DFT results

WSiC2 (space group R3m); PBEsol; resistivity times mean free path, ρλ (mean over directions): 15.73 10⁻¹⁶ Ω m²; resistivity times mean free path, ρλ (in the basal plane): 13.57 10⁻¹⁶ Ω m²; resistivity times mean free path, ρλ (along c): 23.05 10⁻¹⁶ Ω m²; Poisson's ratio (Hill average): 0.289; longitudinal speed of sound in a polycrystal: 6.740 km/s; transverse speed of sound in a polycrystal: 3.674 km/s
AgNiTe₂ (space group R3̄m); PBEsol; resistivity times mean free path, ρλ (mean over directions): 10.28 10⁻¹⁶ Ω m²; resistivity times mean free path, ρλ (in the basal plane): 9.055 10⁻¹⁶ Ω m²; resistivity times mean free path, ρλ (along c): 14.08 10⁻¹⁶ Ω m²; Poisson's ratio (Hill average): 0.362; longitudinal speed of sound in a polycrystal: 3.705 km/s; transverse speed of sound in a polycrystal: 1.721 km/s
Ni₂ScZr (space group P4/mmm); PBEsol; resistivity times mean free path, ρλ (mean over directions): 7.340 10⁻¹⁶ Ω m²; resistivity times mean free path, ρλ (in the basal plane): 7.439 10⁻¹⁶ Ω m²; resistivity times mean free path, ρλ (along c): 7.149 10⁻¹⁶ Ω m²; Poisson's ratio (Hill average): 0.342; longitudinal speed of sound in a polycrystal: 5.191 km/s; transverse speed of sound in a polycrystal: 2.546 km/s
SrPtGa (space group P-6m2); PBEsol; resistivity times mean free path, ρλ (mean over directions): 12.52 10⁻¹⁶ Ω m²; resistivity times mean free path, ρλ (in the basal plane): 10.98 10⁻¹⁶ Ω m²; resistivity times mean free path, ρλ (along c): 17.40 10⁻¹⁶ Ω m²; Poisson's ratio (Hill average): 0.376; longitudinal speed of sound in a polycrystal: 3.296 km/s; transverse speed of sound in a polycrystal: 1.468 km/s
Ru₂SbTi (space group P4/mmm); PBEsol; resistivity times mean free path, ρλ (mean over directions): 15.15 10⁻¹⁶ Ω m²; resistivity times mean free path, ρλ (in the basal plane): 22.14 10⁻¹⁶ Ω m²; resistivity times mean free path, ρλ (along c): 9.284 10⁻¹⁶ Ω m²; Poisson's ratio (Hill average): 0.326; longitudinal speed of sound in a polycrystal: 5.762 km/s; transverse speed of sound in a polycrystal: 2.929 km/s
AlCuRu₂ (space group P4mm); PBEsol; resistivity times mean free path, ρλ (mean over directions): 20.01 10⁻¹⁶ Ω m²; resistivity times mean free path, ρλ (in the basal plane): 17.64 10⁻¹⁶ Ω m²; resistivity times mean free path, ρλ (along c): 27.41 10⁻¹⁶ Ω m²; Poisson's ratio (Hill average): 0.292; longitudinal speed of sound in a polycrystal: 6.222 km/s; transverse speed of sound in a polycrystal: 3.371 km/s
TiVN (space group P3m1); PBEsol; resistivity times mean free path, ρλ (mean over directions): 27.00 10⁻¹⁶ Ω m²; resistivity times mean free path, ρλ (in the basal plane): 29.70 10⁻¹⁶ Ω m²; resistivity times mean free path, ρλ (along c): 22.85 10⁻¹⁶ Ω m²; Poisson's ratio (Hill average): 0.266; longitudinal speed of sound in a polycrystal: 8.361 km/s; transverse speed of sound in a polycrystal: 4.721 km/s
In₂Rh (space group P4/mmm); PBEsol; resistivity times mean free path, ρλ (mean over directions): 10.95 10⁻¹⁶ Ω m²; resistivity times mean free path, ρλ (in the basal plane): 8.878 10⁻¹⁶ Ω m²; resistivity times mean free path, ρλ (along c): 20.58 10⁻¹⁶ Ω m²; energy relative to the I4/mcm structure: 22.01 meV/atom; Poisson's ratio (Hill average): 0.310; longitudinal speed of sound in a polycrystal: 4.437 km/s
LaPRh (space group P6̄m2); PBEsol; resistivity times mean free path, ρλ (mean over directions): 12.96 10⁻¹⁶ Ω m²; resistivity times mean free path, ρλ (in the basal plane): 9.737 10⁻¹⁶ Ω m²; resistivity times mean free path, ρλ (along c): 38.31 10⁻¹⁶ Ω m²; Poisson's ratio (Hill average): 0.367; longitudinal speed of sound in a polycrystal: 4.809 km/s; transverse speed of sound in a polycrystal: 2.206 km/s
NbPdRh₂ (space group P4/mmm); PBEsol; resistivity times mean free path, ρλ (mean over directions): 9.629 10⁻¹⁶ Ω m²; resistivity times mean free path, ρλ (in the basal plane): 9.108 10⁻¹⁶ Ω m²; resistivity times mean free path, ρλ (along c): 10.87 10⁻¹⁶ Ω m²; Poisson's ratio (Hill average): 0.284; longitudinal speed of sound in a polycrystal: 6.154 km/s; transverse speed of sound in a polycrystal: 3.381 km/s
IrRuW₂ (space group P4/mmm); PBEsol; resistivity times mean free path, ρλ (mean over directions): 5.957 10⁻¹⁶ Ω m²; resistivity times mean free path, ρλ (in the basal plane): 4.947 10⁻¹⁶ Ω m²; resistivity times mean free path, ρλ (along c): 10.07 10⁻¹⁶ Ω m²; Poisson's ratio (Hill average): 0.284; longitudinal speed of sound in a polycrystal: 5.559 km/s; transverse speed of sound in a polycrystal: 3.051 km/s
Ti2TaRh (space group P4/mmm); PBEsol; resistivity times mean free path, ρλ (mean over directions): 8.387 10⁻¹⁶ Ω m²; resistivity times mean free path, ρλ (in the basal plane): 7.059 10⁻¹⁶ Ω m²; resistivity times mean free path, ρλ (along c): 13.45 10⁻¹⁶ Ω m²; Poisson's ratio (Hill average): 0.365
AlPd₃ (space group I4/mmm); PBEsol; resistivity times mean free path, ρλ (mean over directions): 10.70 10⁻¹⁶ Ω m²; resistivity times mean free path, ρλ (in the basal plane): 13.03 10⁻¹⁶ Ω m²; resistivity times mean free path, ρλ (along c): 7.881 10⁻¹⁶ Ω m²; Poisson's ratio (Hill average): 0.386
AlBaInPd (space group R3m); PBEsol; resistivity times mean free path, ρλ (mean over directions): 14.39 10⁻¹⁶ Ω m²; resistivity times mean free path, ρλ (in the basal plane): 11.83 10⁻¹⁶ Ω m²; Poisson's ratio (Hill average): 0.305; longitudinal speed of sound in a polycrystal: 3.663 km/s; transverse speed of sound in a polycrystal: 1.938 km/s; elastic Debye temperature: 217.0 K
PdAuIn2 (space group P-3m1); PBEsol; resistivity times mean free path, ρλ (mean over directions): 9.773 10⁻¹⁶ Ω m²; resistivity times mean free path, ρλ (in the basal plane): 8.065 10⁻¹⁶ Ω m²; resistivity times mean free path, ρλ (along c): 16.95 10⁻¹⁶ Ω m²; Poisson's ratio (Hill average): 0.427
TiNbGa2 (space group P4/mmm); PBEsol; resistivity times mean free path, ρλ (mean over directions): 11.26 10⁻¹⁶ Ω m²; resistivity times mean free path, ρλ (in the basal plane): 11.92 10⁻¹⁶ Ω m²; resistivity times mean free path, ρλ (along c): 10.14 10⁻¹⁶ Ω m²; Poisson's ratio (Hill average): 0.317